Computed values

Compound; Symmetry; System; Method; Result
YCoPb₅; P4/mmm, #123; -; r2SCAN meta-GGA; "N(E) within ~0.2 eV of EF 0.517 states/eV per atom; spin polarisation near the Fermi level -29.79 %; largest local spin magnetic moment μ_spin 1.585 μB"
Ir₂Co₃Al₅; P6̄m2, #187; -; GGA-PBE; "N(E) within ~0.2 eV of EF 0.976 states/eV per atom; spin polarisation near the Fermi level -2.16 %; largest local spin magnetic moment μ_spin 1.788 μB"
Ga; I-43d; -1.5% uniaxial strain along [110]; DFT-LDA; N(E) within ~0.2 eV of EF 0.427 states/eV per atom
Zr₆CN₃; R3, #146; +1.5% uniaxial strain along [0001]; GGA-PBE; "N(E) within ~0.2 eV of EF 0.628 states/eV per atom; energy relative to the unstrained structure 3.036 meV/atom; uniaxial stress (tension positive) 4.352 GPa"
PtNiGeSi; Pm, #6; at 7.5 GPa; DFT-LDA; N(E) within ~0.2 eV of EF 0.246 states/eV per atom
IrO₂; -; nanosheet, +2% biaxial strain in its plane; vdW-DF; "N(E) within ~0.2 eV of EF 0.963 states/eV per atom; avg. in-plane σ2D (tension > 0) 3.529 N/m"
Ag₆GaBi; Pmm2, #25; -2.25% biaxial strain in the (001) plane; GGA-PBE; "N(E) within ~0.2 eV of EF 0.306 states/eV per atom; average in-plane stress (σxx + σyy)/2 (tensile > 0) -1.970 GPa"
Ti₄NbN₅; I4/m, #87; -; r2SCAN meta-GGA; N(E) within ~0.2 eV of EF 0.363 states/eV per atom
In2Ga2SeTe3; Pmm2; -; revTPSS; N(E) within ~0.2 eV of EF 0.400 states/eV per atom
TiHfCSi; R3m; at 6 GPa; GGA-PBEsol; "N(E) within ~0.2 eV of EF 0.371 states/eV per atom; mean magnitude of the group velocity on the Fermi surface 5.062 10⁵ m/s"
La2TiVO6; P4/mmm; -; GGA-PBE; "N(E) within ~0.2 eV of EF 0.467 states/eV per atom; spin polarisation near the Fermi level 24.74 %; largest local spin magnetic moment μ_spin 1.500 μB"
Pb2BiNbO6; P4/mmm; on the lattice of Ba2BiNbO6; GGA-PBEsol; N(E) within ~0.2 eV of EF 0.175 states/eV per atom
AlB2-type ZrB2; P6/mmm; +3.6% uniaxial strain along [11-20]; GGA-PBE; "N(E) within ~0.2 eV of EF 0.110 states/eV per atom; energy relative to the unstrained structure 20.01 meV/atom; uniaxial stress (tension positive) 17.06 GPa"
PtNiSi2; Pmn21; +1% uniaxial strain along [010]; LAK; N(E) within ~0.2 eV of EF 0.246 states/eV per atom
Y₃Sc₃FeSb₂; Amm2, #38; +2% uniaxial strain along [010]; LAK; N(E) within ~0.2 eV of EF 0.901 states/eV per atom
CoCuGe₂; Pnnm, #58; on the lattice of IrCuGe2; RPBE; N(E) within ~0.2 eV of EF 0.665 states/eV per atom